Simulation summary

compound	case	functional	remark	molecular adsorption energy, E(surface + molecule) − E(surface) − E(molecule) [eV]
methylated a-SiO2 representing SiOCH, with surface densities of 2.8 nm⁻² for Si-CH3 and 1.4 nm⁻² for OH	ethanol adsorbed, cell footprint 1.45 nm²	optB88-vdW//r2SCAN+rVV10	not checked against measurements; one patch of a glass that a learned potential made; the slab may have a lower form	-0.86